Simulation summary

## Fe3Mo5O12 (iron molybdenum oxide) in P1, triclinic, start: HSE06
G0W0@HSE06 results
E_g (G0W0/HSE06): 1.53 eV
minimum spin-conserving direct band gap (HSE06+G0W0): 1.53 eV
energy separation between spin-up and spin-down conduction band minima from one-shot GW on HSE06: 1.10 eV
valence band edge spin splitting (HSE06+G0W0): 0.55 eV

## NiSbO3 in R-3, rhombohedral, start: HSE06
G0W0@HSE06 results
E_g (G0W0/HSE06): 1.68 eV
minimum spin-conserving direct band gap (HSE06+G0W0): 1.80 eV
energy separation between spin-up and spin-down conduction band minima from one-shot GW on HSE06: 0.00 eV
valence band edge spin splitting (HSE06+G0W0): 0.00 eV

## FeVO3 (iron vanadium oxide) in R-3, rhombohedral, start: HSE06
G0W0@HSE06 results
E_g (G0W0/HSE06): 1.64 eV
minimum spin-conserving direct band gap (HSE06+G0W0): 1.81 eV
energy separation between spin-up and spin-down conduction band minima from one-shot GW on HSE06: 1.92 eV
valence band edge spin splitting (HSE06+G0W0): 2.01 eV

## Cu2ZnMn(AsO4)2 in C2/m, monoclinic, start: HSE06
G0W0@HSE06 results
E_g (G0W0/HSE06): 1.99 eV
minimum spin-conserving direct band gap (HSE06+G0W0): 2.15 eV
energy separation between spin-up and spin-down conduction band minima from one-shot GW on HSE06: 0.00 eV
valence band edge spin splitting (HSE06+G0W0): 0.00 eV